Within DFT (r2SCAN), the (100) surface plane of AuPdSn2Sr (#129) (film 9.3 angstroms in thickness) is found to have an average nearest-neighbour interatomic distance of 2.813 Å, a film thickness t from the outermost nuclear positions of 7.778 Å and a shortest interatomic contact of 2.639 Å.

The (100) surface plane of As2Pd8Sn (#2) (film 4.5 angstroms in thickness) was studied in DFT (r2SCAN), where its average nearest-neighbour interatomic distance equals 2.464 Å, its film thickness t from the outermost nuclear positions equals 3.365 Å and its shortest interatomic contact equals 2.404 Å.

The (010) surface plane of GaMgSc (#62) (film 8.7 angstroms in thickness) was studied in DFT (r2SCAN), where its average nearest-neighbour interatomic distance equals 2.744 Å, its film thickness t from the outermost nuclear positions equals 7.122 Å and its shortest interatomic contact equals 2.620 Å.

The (10-11) surface of MgNi6Ge6 (P6/mmm) (3.8 Å film) was studied in DFT (r2SCAN), where its average nearest-neighbour interatomic distance equals 2.317 Å, its film thickness t from the outermost nuclear positions equals 4.376 Å and its shortest interatomic contact equals 2.236 Å.

The (001) surface of NbVMo3 (Cmcm) (8.8 Å film) was studied in DFT (r2SCAN), where its average nearest-neighbour interatomic distance equals 2.615 Å, its film thickness t from the outermost nuclear positions equals 6.792 Å and its shortest interatomic contact equals 2.530 Å.

Within DFT-PBEsol, the (0001) surface of SmOF (R-3m) (6.4 Å film) is found to have an average nearest-neighbour interatomic distance of 2.344 Å, a film thickness t from the outermost nuclear positions of 4.623 Å and a shortest interatomic contact of 2.310 Å.

The (110) surface plane of AlNZr3 (#63) (film 12.8 angstroms in thickness) was studied in DFT (r2SCAN), where its average nearest-neighbour interatomic distance equals 2.340 Å, its film thickness t from the outermost nuclear positions equals 11.69 Å and its shortest interatomic contact equals 2.063 Å.

The (110) surface plane of Cu4Pd5 (#139) (film 22.7 angstroms in thickness) was studied in DFT (r2SCAN), where its average nearest-neighbour interatomic distance equals 2.625 Å, its film thickness t from the outermost nuclear positions equals 21.00 Å and its shortest interatomic contact equals 2.571 Å.

Within DFT (r2SCAN), the (010) surface plane of CoNiZr2 (#11) (film 8.0 angstroms in thickness) is found to have an average nearest-neighbour interatomic distance of 2.506 Å, a film thickness t from the outermost nuclear positions of 5.920 Å and a shortest interatomic contact of 2.464 Å.

Within DFT (r2SCAN), the (101) surface plane of GeSb2Ti5 (#140) (film 4.6 angstroms in thickness) is found to have an average nearest-neighbour interatomic distance of 2.657 Å, a film thickness t from the outermost nuclear positions of 3.353 Å and a shortest interatomic contact of 2.569 Å.

The (100) surface of Pd8AuSn2 (C2/m) (13.3 Å film) was studied in DFT (r2SCAN), where its average nearest-neighbour interatomic distance equals 2.681 Å, its film thickness t from the outermost nuclear positions equals 12.15 Å and its shortest interatomic contact equals 2.629 Å.

Within DFT-PBEsol, a (101) thin film of O2Sb3Sr6 (film thickness ~15 Å, plane indexed on the ordered lattice, S replacing the outermost O atoms) is found to have an average nearest-neighbour interatomic distance of 2.744 Å, a height difference Δz between the highest and lowest atoms of 14.94 Å and a nearest-neighbour distance from a substitution site to the rest of the slab of 2.734 Å.